First-principles data

Within ωB97M-V//PBE0-D3(BJ), the gas-phase reaction Al(EtCp)(CH3)2 → AlH(CH3)2 + cyclo[C(CHCH3)CHCHCHCH] (remark: this method missed its lab check on main-group barriers; the saddle lies below the separated products; a bond opens before this saddle, over an unknown barrier) is found to have a transition-state enthalpy relative to reactants at 298 K, one step of 173.7 kJ mol⁻¹.